{"formula": "one-monolayer-thick NbOI2 nanosheet adopting the NbOI2 structure type", "case": "under -2% uniaxial strain along the halogen-bridged direction, M–O chain axis clamped, relaxed from polar starting geometry", "xc": "r2SCAN+rVV10", "remark": "this method missed its lab check", "polar metal displacement d_M along the metal–oxygen chain [angstrom]": 0.108}
{"formula": "initially bare 4H-SiC(11-20) slab + 1.9 F nm⁻²", "case": "1.07 nm² supercell", "xc": "r2SCAN+rVV10", "broken back-bond count per simulation cell": 0}
{"formula": "(2×2)-O/Ru(0001) (0.25 ML, hcp hollow)", "case": "C atom (bonded to 3 H and Al) of intact adsorbed AlMeCl2, adsorbed at an areal density of 0.99/nm²", "xc": "r2SCAN ΔSCF on r2SCAN+rVV10 geometries", "remark": "its lab check passed, but had no case like this; the hole is probably overscreened in this small cell", "C 1s binding energy (referenced to the Fermi level, calibrated to one measured line) [eV]": 283.67}
{"formula": "reaction Ti(N(CH3)2)2Cl* → Ti(N(CH3)2)Cl* + N(CH3)2* on Si/Ti-terminated C54-TiSi2(131) (axes a < b < c)", "xc": "optB88-vdW//rev-vdW-DF2", "remark": "the same calculation in rev-vdW-DF2 missed its lab check", "activation barrier relative to the adsorbed reactant [eV]": 1.09}